First-principles data

| formula | case | method | remark | result |
|---|---|---|---|---|
| neutral Ge atom interacting with a neutral Xe atom in vacuum | lowest electronic state obtained, classical binary collision, repulsive part of the potential only, energy in the centre-of-mass frame | scalar-relativistic Hartree-Fock | not checked against measurements | momentum transfer cross-section σ_mt at a collision energy of 100 eV 5.16 Å²; momentum transfer cross-section σ_mt at a collision energy of 300 eV 3.12 Å²; momentum transfer cross-section σ_mt at a collision energy of 1000 eV 1.72 Å²; momentum transfer cross-section σ_mt at a collision energy of 3000 eV 0.894 Å² |
| an isolated pair of neutral S and Sc atoms | lowest electronic state found, classical scattering by the repulsive part of the potential, by centre-of-mass energy | scalar-relativistic Hartree-Fock | not checked against measurements | momentum transfer cross-section σ_mt at a collision energy of 100 eV 3.40 Å²; momentum transfer cross-section σ_mt at a collision energy of 300 eV 1.97 Å²; momentum transfer cross-section σ_mt at a collision energy of 1000 eV 0.881 Å²; momentum transfer cross-section σ_mt at a collision energy of 3000 eV 0.385 Å² |
| neutral Ag atom interacting with a neutral La atom in vacuum | lowest electronic state obtained, classical binary collision, repulsive part of the potential only, energy in the centre-of-mass frame | scalar-relativistic CCSD(T) | not checked against measurements; less sure, as one determinant describes the pair poorly | momentum transfer cross-section σ_mt at a collision energy of 100 eV 5.33 Å²; momentum transfer cross-section σ_mt at a collision energy of 300 eV 3.51 Å²; momentum transfer cross-section σ_mt at a collision energy of 1000 eV 2.04 Å² |
| neutral Cl atom interacting with a neutral Te atom in vacuum | lowest electronic state obtained, classical binary collision, repulsive part of the potential only, energy in the centre-of-mass frame | scalar-relativistic MP2 | not checked against measurements | momentum transfer cross-section σ_mt at a collision energy of 100 eV 4.59 Å²; momentum transfer cross-section σ_mt at a collision energy of 300 eV 2.73 Å²; momentum transfer cross-section σ_mt at a collision energy of 1000 eV 1.39 Å² |
| neutral Al atom interacting with a neutral Au atom in vacuum | lowest electronic state obtained, classical binary collision, repulsive part of the potential only, energy in the centre-of-mass frame | scalar-relativistic Hartree-Fock | not checked against measurements | momentum transfer cross-section σ_mt at a collision energy of 100 eV 4.01 Å²; momentum transfer cross-section σ_mt at a collision energy of 300 eV 2.48 Å²; momentum transfer cross-section σ_mt at a collision energy of 1000 eV 1.28 Å²; momentum transfer cross-section σ_mt at a collision energy of 3000 eV 0.645 Å² |
| neutral Nb atom interacting with a neutral Sb atom in vacuum | lowest electronic state obtained, classical binary collision, repulsive part of the potential only, energy in the centre-of-mass frame | scalar-relativistic CCSD(T) | not checked against measurements; less sure, as one determinant describes the pair poorly | momentum transfer cross-section σ_mt at a collision energy of 100 eV 5.48 Å²; momentum transfer cross-section σ_mt at a collision energy of 300 eV 3.41 Å²; momentum transfer cross-section σ_mt at a collision energy of 1000 eV 1.88 Å²; momentum transfer cross-section σ_mt at a collision energy of 3000 eV 1.02 Å² |
| neutral C atom interacting with a neutral Rb atom in vacuum | lowest electronic state obtained, classical binary collision, repulsive part of the potential only, energy in the centre-of-mass frame | scalar-relativistic CCSD(T) | not checked against measurements | momentum transfer cross-section σ_mt at a collision energy of 100 eV 2.60 Å²; momentum transfer cross-section σ_mt at a collision energy of 300 eV 1.45 Å²; momentum transfer cross-section σ_mt at a collision energy of 1000 eV 0.645 Å²; momentum transfer cross-section σ_mt at a collision energy of 3000 eV 0.274 Å² |
| neutral Se atom interacting with a neutral Tl atom in vacuum | lowest electronic state obtained, classical binary collision, repulsive part of the potential only, energy in the centre-of-mass frame | scalar-relativistic PBE0 | not checked against measurements | momentum transfer cross-section σ_mt at a collision energy of 100 eV 5.04 Å²; momentum transfer cross-section σ_mt at a collision energy of 300 eV 3.29 Å²; momentum transfer cross-section σ_mt at a collision energy of 1000 eV 1.89 Å²; momentum transfer cross-section σ_mt at a collision energy of 3000 eV 1.03 Å² |
| neutral Na atom interacting with a neutral Fe atom in vacuum | lowest electronic state obtained, classical binary collision, repulsive part of the potential only, energy in the centre-of-mass frame | scalar-relativistic PBE0 | not checked against measurements | momentum transfer cross-section σ_mt at a collision energy of 100 eV 2.75 Å²; momentum transfer cross-section σ_mt at a collision energy of 300 eV 1.52 Å²; momentum transfer cross-section σ_mt at a collision energy of 1000 eV 0.704 Å²; momentum transfer cross-section σ_mt at a collision energy of 3000 eV 0.325 Å² |
| neutral Mg atom interacting with a neutral In atom in vacuum | lowest electronic state obtained, classical binary collision, repulsive part of the potential only, energy in the centre-of-mass frame | scalar-relativistic CCSD(T) | not checked against measurements | momentum transfer cross-section σ_mt at a collision energy of 100 eV 3.72 Å²; momentum transfer cross-section σ_mt at a collision energy of 300 eV 2.25 Å²; momentum transfer cross-section σ_mt at a collision energy of 1000 eV 1.10 Å²; momentum transfer cross-section σ_mt at a collision energy of 3000 eV 0.524 Å² |
| neutral Br atom interacting with a neutral Kr atom in vacuum | lowest electronic state obtained, classical binary collision, repulsive part of the potential only, energy in the centre-of-mass frame | scalar-relativistic Hartree-Fock | not checked against measurements | momentum transfer cross-section σ_mt at a collision energy of 100 eV 4.82 Å²; momentum transfer cross-section σ_mt at a collision energy of 300 eV 2.86 Å²; momentum transfer cross-section σ_mt at a collision energy of 1000 eV 1.48 Å²; momentum transfer cross-section σ_mt at a collision energy of 3000 eV 0.777 Å² |
| neutral Rh atom interacting with a neutral In atom in vacuum | lowest electronic state obtained, classical binary collision, repulsive part of the potential only, energy in the centre-of-mass frame | scalar-relativistic MP2 | not checked against measurements | momentum transfer cross-section σ_mt at a collision energy of 100 eV 5.22 Å²; momentum transfer cross-section σ_mt at a collision energy of 300 eV 3.38 Å² |
| neutral Al atom interacting with a neutral P atom in vacuum | lowest electronic state obtained, classical binary collision, repulsive part of the potential only, energy in the centre-of-mass frame | scalar-relativistic CCSD(T) | not checked against measurements | momentum transfer cross-section σ_mt at a collision energy of 100 eV 2.73 Å²; momentum transfer cross-section σ_mt at a collision energy of 300 eV 1.45 Å²; momentum transfer cross-section σ_mt at a collision energy of 1000 eV 0.674 Å²; momentum transfer cross-section σ_mt at a collision energy of 3000 eV 0.267 Å² |
| neutral O atom interacting with a neutral Re atom in vacuum | lowest electronic state obtained, classical binary collision, repulsive part of the potential only, energy in the centre-of-mass frame | scalar-relativistic CCSD(T) | not checked against measurements | momentum transfer cross-section σ_mt at a collision energy of 100 eV 2.72 Å²; momentum transfer cross-section σ_mt at a collision energy of 300 eV 1.73 Å²; momentum transfer cross-section σ_mt at a collision energy of 1000 eV 0.922 Å²; momentum transfer cross-section σ_mt at a collision energy of 3000 eV 0.450 Å² |
| neutral V atom interacting with a neutral Ag atom in vacuum | lowest electronic state obtained, classical binary collision, repulsive part of the potential only, energy in the centre-of-mass frame | scalar-relativistic Hartree-Fock | not checked against measurements | momentum transfer cross-section σ_mt at a collision energy of 100 eV 4.13 Å²; momentum transfer cross-section σ_mt at a collision energy of 300 eV 2.51 Å²; momentum transfer cross-section σ_mt at a collision energy of 1000 eV 1.38 Å²; momentum transfer cross-section σ_mt at a collision energy of 3000 eV 0.722 Å² |
| neutral B atom interacting with a neutral Se atom in vacuum | lowest electronic state obtained, classical binary collision, repulsive part of the potential only, energy in the centre-of-mass frame | scalar-relativistic MP2 | not checked against measurements | momentum transfer cross-section σ_mt at a collision energy of 100 eV 2.23 Å²; momentum transfer cross-section σ_mt at a collision energy of 300 eV 1.18 Å²; momentum transfer cross-section σ_mt at a collision energy of 1000 eV 0.533 Å²; momentum transfer cross-section σ_mt at a collision energy of 3000 eV 0.213 Å² |
| neutral F atom interacting with a neutral Ge atom in vacuum | lowest electronic state obtained, classical binary collision, repulsive part of the potential only, energy in the centre-of-mass frame | scalar-relativistic Hartree-Fock | not checked against measurements | momentum transfer cross-section σ_mt at a collision energy of 100 eV 2.56 Å²; momentum transfer cross-section σ_mt at a collision energy of 300 eV 1.52 Å²; momentum transfer cross-section σ_mt at a collision energy of 1000 eV 0.712 Å²; momentum transfer cross-section σ_mt at a collision energy of 3000 eV 0.323 Å² |
| neutral Rb atom interacting with a neutral In atom in vacuum | lowest electronic state obtained, classical binary collision, repulsive part of the potential only, energy in the centre-of-mass frame | scalar-relativistic LDA | not checked against measurements | momentum transfer cross-section σ_mt at a collision energy of 100 eV 5.13 Å²; momentum transfer cross-section σ_mt at a collision energy of 300 eV 3.18 Å²; momentum transfer cross-section σ_mt at a collision energy of 1000 eV 1.78 Å²; momentum transfer cross-section σ_mt at a collision energy of 3000 eV 0.934 Å² |
| an isolated pair of neutral Rh and Pt atoms | lowest electronic state found, classical scattering by the repulsive part of the potential, by centre-of-mass energy | scalar-relativistic ωB97M-V | not checked against measurements | momentum transfer cross-section σ_mt at a collision energy of 100 eV 5.08 Å²; momentum transfer cross-section σ_mt at a collision energy of 300 eV 3.40 Å²; momentum transfer cross-section σ_mt at a collision energy of 1000 eV 2.03 Å²; momentum transfer cross-section σ_mt at a collision energy of 3000 eV 1.15 Å² |
| neutral Ga atom interacting with a neutral Sn atom in vacuum | lowest electronic state obtained, classical binary collision, repulsive part of the potential only, energy in the centre-of-mass frame | scalar-relativistic Hartree-Fock | not checked against measurements | momentum transfer cross-section σ_mt at a collision energy of 100 eV 4.53 Å²; momentum transfer cross-section σ_mt at a collision energy of 300 eV 2.91 Å²; momentum transfer cross-section σ_mt at a collision energy of 1000 eV 1.60 Å²; momentum transfer cross-section σ_mt at a collision energy of 3000 eV 0.840 Å² |
| neutral Pd atom interacting with a neutral Cs atom in vacuum | lowest electronic state obtained, classical binary collision, repulsive part of the potential only, energy in the centre-of-mass frame | scalar-relativistic r2SCAN | not checked against measurements | momentum transfer cross-section σ_mt at a collision energy of 100 eV 5.30 Å²; momentum transfer cross-section σ_mt at a collision energy of 300 eV 3.54 Å²; momentum transfer cross-section σ_mt at a collision energy of 1000 eV 2.03 Å²; momentum transfer cross-section σ_mt at a collision energy of 3000 eV 1.10 Å² |
| neutral Y atom interacting with a neutral Ir atom in vacuum | lowest electronic state obtained, classical binary collision, repulsive part of the potential only, energy in the centre-of-mass frame | scalar-relativistic CCSD(T) | not checked against measurements; less sure, as one determinant describes the pair poorly | momentum transfer cross-section σ_mt at a collision energy of 1000 eV 1.93 Å² |
| isolated system of two neutral germanium atoms | lowest electronic state obtained, classical binary collision, repulsive part of the potential only, energy in the centre-of-mass frame | scalar-relativistic MP2 | not checked against measurements | momentum transfer cross-section σ_mt at a collision energy of 100 eV 3.66 Å²; momentum transfer cross-section σ_mt at a collision energy of 300 eV 2.34 Å² |
| an isolated pair of neutral Cu and Sb atoms | lowest electronic state found, classical scattering by the repulsive part of the potential, by centre-of-mass energy | scalar-relativistic MP2 | not checked against measurements | momentum transfer cross-section σ_mt at a collision energy of 100 eV 4.35 Å²; momentum transfer cross-section σ_mt at a collision energy of 300 eV 2.82 Å² |
| neutral N atom interacting with a neutral Ca atom in vacuum | lowest electronic state obtained, classical binary collision, repulsive part of the potential only, energy in the centre-of-mass frame | scalar-relativistic PBE0 | not checked against measurements | momentum transfer cross-section σ_mt at a collision energy of 100 eV 2.01 Å² |
| neutral Ag atom interacting with a neutral Te atom in vacuum | lowest electronic state obtained, classical binary collision, repulsive part of the potential only, energy in the centre-of-mass frame | scalar-relativistic ωB97M-V | not checked against measurements | momentum transfer cross-section σ_mt at a collision energy of 100 eV 5.39 Å²; momentum transfer cross-section σ_mt at a collision energy of 300 eV 3.56 Å²; momentum transfer cross-section σ_mt at a collision energy of 1000 eV 2.01 Å²; momentum transfer cross-section σ_mt at a collision energy of 3000 eV 1.09 Å² |
| neutral Co atom interacting with a neutral Pd atom in vacuum | lowest electronic state obtained, classical binary collision, repulsive part of the potential only, energy in the centre-of-mass frame | scalar-relativistic MP2 | not checked against measurements; less sure, as one determinant describes the pair poorly | momentum transfer cross-section σ_mt at a collision energy of 100 eV 3.84 Å²; momentum transfer cross-section σ_mt at a collision energy of 300 eV 2.46 Å²; momentum transfer cross-section σ_mt at a collision energy of 1000 eV 1.39 Å²; momentum transfer cross-section σ_mt at a collision energy of 3000 eV 0.758 Å² |
| neutral Cr atom interacting with a neutral Hf atom in vacuum | lowest electronic state obtained, classical binary collision, repulsive part of the potential only, energy in the centre-of-mass frame | scalar-relativistic LDA | not checked against measurements | momentum transfer cross-section σ_mt at a collision energy of 100 eV 3.76 Å²; momentum transfer cross-section σ_mt at a collision energy of 300 eV 2.50 Å²; momentum transfer cross-section σ_mt at a collision energy of 1000 eV 1.47 Å²; momentum transfer cross-section σ_mt at a collision energy of 3000 eV 0.805 Å² |
| an isolated pair of neutral C and P atoms | lowest electronic state found, classical scattering by the repulsive part of the potential, by centre-of-mass energy | scalar-relativistic ωB97M-V | not checked against measurements | momentum transfer cross-section σ_mt at a collision energy of 100 eV 1.92 Å²; momentum transfer cross-section σ_mt at a collision energy of 300 eV 0.952 Å²; momentum transfer cross-section σ_mt at a collision energy of 1000 eV 0.391 Å²; momentum transfer cross-section σ_mt at a collision energy of 3000 eV 0.145 Å² |
| an isolated pair of neutral Xe and Ir atoms | lowest electronic state found, classical scattering by the repulsive part of the potential, by centre-of-mass energy | scalar-relativistic ωB97M-V | not checked against measurements | momentum transfer cross-section σ_mt at a collision energy of 100 eV 5.80 Å²; momentum transfer cross-section σ_mt at a collision energy of 300 eV 3.85 Å²; momentum transfer cross-section σ_mt at a collision energy of 1000 eV 2.23 Å²; momentum transfer cross-section σ_mt at a collision energy of 3000 eV 1.26 Å² |
| neutral B atom interacting with a neutral Rb atom in vacuum | lowest electronic state obtained, classical binary collision, repulsive part of the potential only, energy in the centre-of-mass frame | scalar-relativistic CCSD(T) | not checked against measurements | momentum transfer cross-section σ_mt at a collision energy of 100 eV 2.57 Å²; momentum transfer cross-section σ_mt at a collision energy of 300 eV 1.35 Å²; momentum transfer cross-section σ_mt at a collision energy of 1000 eV 0.583 Å²; momentum transfer cross-section σ_mt at a collision energy of 3000 eV 0.236 Å² |
| neutral Co atom interacting with a neutral Ta atom in vacuum | lowest electronic state obtained, classical binary collision, repulsive part of the potential only, energy in the centre-of-mass frame | scalar-relativistic LDA | not checked against measurements | momentum transfer cross-section σ_mt at a collision energy of 100 eV 3.80 Å²; momentum transfer cross-section σ_mt at a collision energy of 300 eV 2.57 Å²; momentum transfer cross-section σ_mt at a collision energy of 1000 eV 1.53 Å²; momentum transfer cross-section σ_mt at a collision energy of 3000 eV 0.858 Å² |